* TaSSe in #186: SCAN average DOS within approximately ±0.2 eV of the Fermi level 0.731 states/eV per atom